HSE06 gives the Hf_{Y}-Hf_{Y} associate in C-type yttrium(III) oxide a pair binding energy (Fermi level at the host's own trapped hole's level, isolated defects minus complex) of -0.31 eV, a pair binding energy (Fermi energy at mid-gap, isolated defects minus complex) of -0.31 eV, a pair binding energy (Fermi energy at the conduction band edge, isolated defects minus complex) of 0.06 eV and a pair binding energy (neutral defects, isolated defects minus complex) of 0.14 eV.
PBE0 gives the Fᵢ-N_{O} associate in monoclinic hafnium dioxide (remark: N_O–F_i(0) can rearrange into a lower defect; N_O–F_i can rearrange into a lower defect; F_i can rearrange into a lower defect) a pair binding energy (N_{O} (q = +1) + Fᵢ (q = -1) -> (N_{O}–Fᵢ) (q = 0), isolated defects minus complex) of 1.49 eV.
HSE06 predicts that the Hᵢ-V_{La} associate in hexagonal lanthanum(III) oxide has a pair binding energy (Fermi energy at mid-gap, isolated defects minus complex) of 1.38 eV and a pair binding energy (Fermi energy at the conduction band edge, isolated defects minus complex) of -0.17 eV.
HSE06 gives the Hᵢ-Al_{Zr} associate in HfZrO₄ (hafnium zirconate) in Pc, no. 7 (alloy in an ordered configuration) (remark: the host may rearrange around Al_Zr(+1)) a pair binding energy (Fermi level at the host's own trapped hole's level, isolated defects minus complex) of 0.10 eV.
HSE06 gives the Ti_{Ga}-Ge_{Ga} associate in beta-gallia in C2/m, no. 12 a pair binding energy (Fermi level at the host's own trapped hole's level, isolated defects minus complex) of -0.30 eV, a pair binding energy (Fermi energy at mid-gap, isolated defects minus complex) of -0.30 eV, a pair binding energy (Fermi energy at the conduction band edge, isolated defects minus complex) of 0.04 eV and a pair binding energy (neutral defects, isolated defects minus complex) of 0.04 eV.
r2SCAN predicts that the Oᵢ-Cl_{O} associate in monoclinic zirconium oxide in P2₁/c, no. 14 has a pair binding energy (Cl_{O} (q = +1) + Oᵢ (q = 0) -> (Cl_{O}–Oᵢ) (q = +1), isolated defects minus complex) of 0.26 eV, a pair binding energy (Cl_{O} (q = +1) + Oᵢ (q = -2) -> (Cl_{O}–Oᵢ) (q = -1), isolated defects minus complex) of 0.90 eV and a pair binding energy (Cl_{O} (q = 0) + Oᵢ (q = -2) -> (Cl_{O}–Oᵢ) (q = -2), isolated defects minus complex) of 0.67 eV.
r2SCAN predicts that the Hᵢ-Ca_{Al} associate in wurtzite aluminium nitride in P6₃mc, no. 186 has a pair binding energy (Ca_{Al} (q = 0) + Hᵢ (q = +1) -> (Ca_{Al}–Hᵢ) (q = +1), isolated defects minus complex) of 1.08 eV, a pair binding energy (Ca_{Al} (q = -1) + Hᵢ (q = +1) -> (Ca_{Al}–Hᵢ) (q = 0), isolated defects minus complex) of 1.63 eV and a pair binding energy (Ca_{Al} (q = -1) + Hᵢ (q = -1) -> (Ca_{Al}–Hᵢ) (q = -2), isolated defects minus complex) of -0.25 eV.
r2SCAN gives the Ti_{In}-Ge_{In} associate in bixbyite indium sesquioxide in Ia-3, no. 206 a pair binding energy (Ge_{In} (q = +1) + Ti_{In} (q = +1) -> (Ge_{In}–Ti_{In}) (q = +2), isolated defects minus complex) of -0.36 eV.
r2SCAN predicts that Sb on Ge's site next to interstitial H in rutile GeO2 in P42/mnm has a pair binding energy (Sb_{Ge} (q = +1) + Hᵢ (q = +1) -> (Sb_{Ge}–Hᵢ) (q = +2), isolated defects minus complex) of -0.51 eV.
HSE06 gives the Ge_{Ga}-C_{Ga} associate in wurtzite gallium(III) nitride a pair binding energy (C_{Ga} (q = +1) + Ge_{Ga} (q = +1) -> (C_{Ga}–Ge_{Ga}) (q = +2), isolated defects minus complex) of -0.19 eV and a pair binding energy (C_{Ga} (q = +1) + Ge_{Ga} (q = +1) + e⁻ -> (C_{Ga}–Ge_{Ga}) (q = +1), isolated defects minus complex) of 0.41 eV.
r2SCAN gives Al on Zn's site next to N on O's site in InGaZnO4 in P2/m (an ordered alloy) (remark: Al_Zn–N_O(+5) has rearranged away from the named sites; Al_Zn–N_O(+5) may not be converged; the host may rearrange around Al_Zn–N_O(+5); N_O(+4) may not be converged) a pair binding energy (Al_{Zn} (q = +1) + N_{O} (q = +4) -> (Al_{Zn}–N_{O}) (q = +5), isolated defects minus complex) of -1.99 eV.
HSE06 predicts that the V_{Si}-P_{Si} associate in β-trisilicon tetranitride in P6₃/m, no. 176 (remark: the host may rearrange around P_Si–v_Si(+1); P_Si–v_Si can rearrange into a lower defect; v_Si can rearrange into a lower defect) has a pair binding energy (Fermi energy at the valence band edge, isolated defects minus complex) of 0.59 eV.
HSE06 gives the V_{O}-B_{Be} associate in wurtzite beryllia in P6₃mc, no. 186 (remark: B_Be–v_O can rearrange into a lower defect) a pair binding energy (Fermi energy at the valence band edge, isolated defects minus complex) of -1.23 eV, a pair binding energy (Fermi energy at mid-gap, isolated defects minus complex) of 0.12 eV and a pair binding energy (neutral defects, isolated defects minus complex) of 1.37 eV.
r2SCAN gives the V_{Si}-V_{Ge} associate in zinc-blende SiGe (alloy in an ordered configuration) (remark: v_Ge–v_Si can rearrange into a lower defect; v_Ge(0) can rearrange into a lower defect) a pair binding energy (V_{Ge} (q = 0) + V_{Si} (q = +1) -> (V_{Ge}–V_{Si}) (q = +1), isolated defects minus complex) of 1.78 eV and a pair binding energy (V_{Ge} (q = 0) + V_{Si} (q = -1) -> (V_{Ge}–V_{Si}) (q = -1), isolated defects minus complex) of 1.87 eV.
r2SCAN gives the Oᵢ-C_{Ge} associate in α-germanium a pair binding energy (C_{Ge} (q = 0) + Oᵢ (q = 0) -> (C_{Ge}–Oᵢ) (q = 0), isolated defects minus complex) of 0.51 eV.
HSE06 predicts that the S_{P}-O_{P} associate in 3C-gallium(III) phosphide (remark: the host may rearrange around O_P–S_P(0)) has a pair binding energy (Fermi energy at mid-gap, isolated defects minus complex) of 0.36 eV, a pair binding energy (Fermi energy at the conduction band edge, isolated defects minus complex) of 0.98 eV and a pair binding energy (neutral defects, isolated defects minus complex) of 1.74 eV.
HSE06 predicts that the In_{Zn}-Cl_{Se} associate in zinc-blende ZnSe has a pair binding energy (Fermi energy at the valence band edge, isolated defects minus complex) of -0.58 eV, a pair binding energy (Fermi energy at mid-gap, isolated defects minus complex) of -0.58 eV, a pair binding energy (Fermi energy at the conduction band edge, isolated defects minus complex) of 1.01 eV and a pair binding energy (neutral defects, isolated defects minus complex) of 1.01 eV.
HSE06 predicts that the Oᵢ-Ga_{Al} associate in alpha-aluminium oxide (remark: the host may rearrange around Ga_Al–O_i(+2)) has a pair binding energy (Ga_{Al} (q = +1) + Oᵢ (q = +1) -> (Ga_{Al}–Oᵢ) (q = +2), isolated defects minus complex) of 0.15 eV.
PBE0 gives As on Si's site next to B on Si's site in α-quartz SiO2 in P3221 a pair binding energy (As_{Si} (q = +1) + B_{Si} (q = 0) -> (As_{Si}–B_{Si}) (q = +1), isolated defects minus complex) of 0.23 eV and a pair binding energy (As_{Si} (q = +1) + B_{Si} (q = -1) -> (As_{Si}–B_{Si}) (q = 0), isolated defects minus complex) of 1.42 eV.
r2SCAN gives the V_{Si}-Ga_{Si} associate in diamond cubic elemental silicon in Fd-3m, no. 227 a pair binding energy (Ga_{Si} (q = -1) + V_{Si} (q = +2) -> (Ga_{Si}–V_{Si}) (q = +1), isolated defects minus complex) of 1.48 eV, a pair binding energy (Ga_{Si} (q = -1) + V_{Si} (q = +1) -> (Ga_{Si}–V_{Si}) (q = 0), isolated defects minus complex) of 1.25 eV and a pair binding energy (Ga_{Si} (q = -1) + V_{Si} (q = 0) -> (Ga_{Si}–V_{Si}) (q = -1), isolated defects minus complex) of 0.87 eV.
r2SCAN predicts that the Y_{Sn}-Ga_{Sn} associate in α-stannous oxide in P4/nmm, no. 129 has a pair binding energy (Ga_{Sn} (q = -1) + Y_{Sn} (q = +1) -> (Ga_{Sn}–Y_{Sn}) (q = 0), isolated defects minus complex) of 0.40 eV.
HSE06 predicts that the V_{Si}-P_{Si} associate in hafnon (hafnium orthosilicate) (remark: P_Si–v_Si can rearrange into a lower defect; v_Si(0) can rearrange into a lower defect; v_Si can rearrange into a lower defect) has a pair binding energy (neutral defects, isolated defects minus complex) of 4.73 eV.
HSE06 predicts that the Mg_{Cu}-Cl_{O} associate in cuprite (dicopper oxide) (remark: Cl_O–Mg_Cu(0) can rearrange into a lower defect; Cl_O–Mg_Cu can rearrange into a lower defect; the host may rearrange around Cl_O(-1)) has a pair binding energy (Cl_{O} (q = -1) + Mg_{Cu} (q = +1) -> (Cl_{O}–Mg_{Cu}) (q = 0), isolated defects minus complex) of 0.91 eV.
r2SCAN gives the Sc_{Si}-S_{C} associate in 4H-carborundum in P6₃mc, no. 186 a pair binding energy (S_{C} (q = +2) + Sc_{Si} (q = -1) -> (S_{C}–Sc_{Si}) (q = +1), isolated defects minus complex) of 1.53 eV.